Computed values

amorphous HfO2 with 6.7 OH/nm², reaction SiMe3(NHSiMe3) → SiMe3* + NHSiMe3* (with one of the surface's OH pulled off it and onto the Si, so that the unit has no bond to the surface; SiMe3(NHSiMe3) = hexamethyldisilazane), lateral cell area: 1.19 nm² | rev-vdW-DF2//r2SCAN+rVV10 (remark: not checked against measurements; a product has no bond to the surface, and might desorb; one patch of a glass that a learned potential made) | reaction energy (from the separated reactants to the adsorbed products) -0.72 eV
TiN(111), with a full layer of NH in the places of the next N, reaction Ru(dmbd)(CO)3 → Ru(dmbd)(CO)2* + CO (Ru(dmbd)(CO)3 = tricarbonyl(2,3-dimethylbutadiene)ruthenium), 0.93 nm² cell | r2SCAN+rVV10 (remark: not checked against measurements; a product has no bond to the surface, and might desorb) | reaction energy (from the separated reactants to the adsorbed products) 0.80 eV | reaction energy (from the separated reactants to the separated products) 1.02 eV | desorption energy of the gaseous product 0.21 eV
amorphous SiO2 with 4.1 OH/nm², reaction [C6H6O3P]* + Ru(tmm)(CO)3 → [C6H6O3P]Ru(tmm)(CO)2* + CO (Ru(tmm)(CO)3 = tricarbonyl(trimethylenemethane)ruthenium) at a full inhibitor layer of phenylphosphonic acid (bound by PhPO3H2 + OH* → PC6H6O3* + H2O; 3.4 per nm²), less one molecule per cell,, lateral cell area: 1.45 nm² | r2SCAN+rVV10 (remark: not checked against measurements; one patch of a glass that a learned potential made; the slab has a lower form) | reaction energy (from the separated reactants to the adsorbed products) 0.39 eV | reaction energy (from the separated reactants to the separated products) 0.55 eV